Calculated properties

Al₄Co₂RhRu (space group I4/mmm), -1.5% biaxial strain in the (001) plane by r2SCAN => strain normal to the (001) plane 1.036 %
CuCo₂Zr₃ (space group P4/mmm), +0.5% biaxial strain in the (001) plane by r2SCAN => strain normal to the (001) plane -0.544 %
BaMg2LaFe (space group P4/mmm), -2% biaxial strain in the (001) plane by r2SCAN => strain normal to the (001) plane 0.773 %
Ag₂CaGe₂ (space group I4/mmm), +4.5% biaxial strain in the (001) plane by r2SCAN => strain normal to the (001) plane -4.281 %